Computed values

Fe₅IrSi₂ (P4̄m2, No. 115); DFT (r2SCAN); E_f: -0.30 eV atom⁻¹
Ca3Mg7Ir4 (C2/m); DFT (r2SCAN); (ρλ)_max (worst transport axis): 40.5 ×10⁻¹⁶ Ω m²
Y₃Ag₃ZrSe₈ (R3̄m, No. 166); r2SCAN+rVV10; splitting of the top two valence bands: 0.00 eV
Ni₂B (I4/mcm, No. 140); DFT (r2SCAN); absolute value of eQV_zz/h at the boron nucleus: 0.785 MHz; highest NQR transition frequency for B: 0.392 MHz
Sc2Br2Cl (C2/m); r2SCAN+rVV10 shifted to the HSE06 gap; calculated absorption onset relative to the band gap: 0.06 eV; direct-transition absorption onset at α = 10 × 10⁴ cm⁻¹: 1.52 eV; optical absorption coefficient for vertical transitions at a wavelength of 589 nm: 26 per μm; photovoltaic efficiency limit of a 0.5 μm film from direct optical transitions: 30.7 %
Ca₂MgZn₇ (P4̄m2, No. 115); DFT (r2SCAN); shear elastic modulus: 19.1 GPa; E: 51.4 GPa; Poisson's ratio σ: 0.35; mass per unit volume: 4.83 g/cm³; inverse volume compressibility: 55.4 GPa; A^U: 1.8
Sc₃NiGe₃ (C2/m, No. 12); DFT (r2SCAN); mean interband ε″ (800–2500 nm): 31
Ca2(Se2O5)(SeO3) (P-1); DFT (r2SCAN); elastic modulus c44: 20.8 GPa; elastic modulus c55: 33.7 GPa; elastic modulus c66: 20.4 GPa; elastic modulus c14: 0.5 GPa; elastic modulus c15: -8.3 GPa; elastic modulus c16: -0.2 GPa